Br6GdLiRb2 (#225) was studied in PBE, where its formation energy per atom equals -1.80 eV per atom. ClSiTh (#164) was studied in optB86b-vdW, where its formation energy per atom equals -1.36 eV per atom. Within r2SCAN+rVV10, AsGeH3O6 (#1) is found to have a formation energy per atom of -1.34 eV per atom. C3I3O3Os (#2) was studied in r2SCAN+D3, where its formation energy per atom equals -0.57 eV per atom. Within r²SCAN, Rh5Be4Ge (C2/m) is found to have a formation energy per atom of -0.67 eV per atom. Within r2SCAN+rVV10, MoO6TeZn (#18) is found to have a formation energy per atom of -1.71 eV per atom. Within r2SCAN+rVV10, K2N2O8Ti5 (#8) is found to have a formation energy per atom of -2.82 eV per atom. Within r²SCAN, PaCoGe (Pnma) is found to have a formation energy per atom of -0.56 eV per atom. Within r²SCAN, BaF4Li2 (#125) is found to have a formation energy per atom of -3.50 eV per atom. Within PBE, PbS (P63/mmc) is found to have a formation energy per atom of -0.47 eV per atom. In experiments on PbS (Fm-3m), the formation enthalpy is -100 kJ/mol (298 K). potassium cyanide (#107) was studied in r²SCAN, where its formation energy per atom equals -0.37 eV per atom. In experiments on KCN (Fm-3m), the formation enthalpy is -113 kJ/mol (298 K). Within PBE, B2 SmZn is found to have a formation energy per atom of -0.33 eV per atom. Within r²SCAN, Br5Cs2HV2 (#40) is found to have a formation energy per atom of -1.45 eV per atom. Pt3Sc2Zn (#164) was studied in r²SCAN, where its formation energy per atom equals -1.09 eV per atom. Within r²SCAN, Hg2NaS4Y (#12) is found to have a formation energy per atom of -1.11 eV per atom. Within PBE, Fe4ScSi2 (#58) is found to have a formation energy per atom of -0.50 eV per atom.